DFT results

Calculations on the decomposition of adsorbed RuO(Me-amd) to adsorbed Ru(Me-amd) and adsorbed O on ruthenium (10-11) (Me-amd: N,N'-dimethylacetamidinate) with optB88-vdW//rev-vdW-DF2 (remark: the same calculation in rev-vdW-DF2 missed its lab check) yield an activation energy (E_a) relative to the adsorbed reactant state of 0.33 eV.